[HSE06 + spin-orbit coupling] defect zinc-blende Si3P4: intrinsic carrier concentration at 600 K = 7e+15 cm^-3, intrinsic carrier concentration at 900 K = 3.9e+17 cm^-3
[HSE06 + spin-orbit coupling] SrAgScTe3 (strontium silver scandium telluride) [P2_1/m], electrons as charge carriers: Seebeck coefficient at room temperature and a carrier concentration of 1e+18 cm⁻³ = -436 μV K⁻¹, Seebeck coefficient at room temperature and a carrier concentration of 1e+19 cm⁻³ = -244 μV K⁻¹, Seebeck coefficient at room temperature and a carrier concentration of 1e+20 cm⁻³ = -86 μV K⁻¹
[HSE06 + spin-orbit coupling] La2Zr2O7 (lanthanum zirconium oxide) [C2/m], electrons as charge carriers: Seebeck coefficient at 600 K and a carrier concentration of 1e+18 cm⁻³ = -498 μV K⁻¹, Seebeck coefficient at 600 K and a carrier concentration of 1e+19 cm⁻³ = -302 μV K⁻¹, Seebeck coefficient at 600 K and a carrier concentration of 1e+20 cm⁻³ = -127 μV K⁻¹
[r2SCAN] 3R-ScCuO2: (s11 + s12) at T = 0 K = 4.23 1/TPa, 0 K compliance matrix element S13 = -1.12 1/TPa, 0 K compliance matrix element S33 = 3.18 1/TPa
[r2SCAN] Na2Mg(SeO4)2·2H2O [P-1]: vibrational contribution to the free energy at 50 K = 122 meV/atom, vibrational contribution to the free energy at 100 K = 121 meV/atom, vibrational contribution to the free energy at 200 K = 112 meV/atom, vibrational contribution to the free energy at 298 K = 97 meV/atom, vibrational contribution to the free energy at 600 K = 20 meV/atom, vibrational contribution to the free energy at 1000 K = -130 meV/atom
[r2SCAN] Hf5Si3 [P63/mcm]: average linear thermal expansivity at room temperature = 7.2 10⁻⁶/K, average linear CTE (300–1000 K) = 7.7 10⁻⁶/K, αL (full QHA, 300 K) = 7.5 10⁻⁶/K, electronic component αe of the coefficient of thermal expansion = 0.1 10⁻⁶/K, average Gruneisen parameter at room temperature = 1.50, isochoric temperature derivative of pressure at room temperature = 3.1 MPa/K
[HSE06 + spin-orbit coupling] YInS3 (yttrium indium sulfide) [P2_1/m], electrons as charge carriers: Seebeck coefficient at room temperature and a carrier concentration of 1e+18 cm⁻³ = -476 μV K⁻¹, Seebeck coefficient at room temperature and a carrier concentration of 1e+19 cm⁻³ = -280 μV K⁻¹, Seebeck coefficient at room temperature and a carrier concentration of 1e+20 cm⁻³ = -111 μV K⁻¹, Seebeck coefficient at room temperature and a carrier concentration of 1e+21 cm⁻³ = -28 μV K⁻¹
[r2SCAN + spin-orbit coupling] Ba2V2O7 [P-1], holes (remark: The holes are so heavy that they may hop rather than move in bands, which the calculation assumes): Seebeck coefficient at room temperature and a carrier concentration of 1e+18 cm⁻³ = 727 μV K⁻¹, Seebeck coefficient at room temperature and a carrier concentration of 1e+19 cm⁻³ = 528 μV K⁻¹, Seebeck coefficient at room temperature and a carrier concentration of 1e+20 cm⁻³ = 330 μV K⁻¹, Seebeck coefficient at room temperature and a carrier concentration of 1e+21 cm⁻³ = 130 μV K⁻¹
[r2SCAN and r2SCAN+rVV10] Ba2Hf3Se8 (barium hafnium selenide) [C2/m]: highest infrared-active longitudinal optical mode frequency = 238 cm-1
[HSE06 + spin-orbit coupling] HfZr2Pt4Sb4 (hafnium zirconium platinum antimonide) [I-42m]: intrinsic carrier concentration at 600 K = 6.2e+14 cm^-3, intrinsic carrier concentration at 900 K = 6.3e+16 cm^-3
[r2SCAN] βII-VLi3O4: specific heat cv at 298 K = 1.03 J g⁻¹ K⁻¹
[r2SCAN] half-Heusler TiPdSn [F-43m], at 600 K: cubic force at classical thermal amplitudes (% of harmonic) = 22, four-phonon percentage of the total scattering rate of heat-carrying phonons = 9, tunnelling contribution as a percentage of thermal conductivity = 1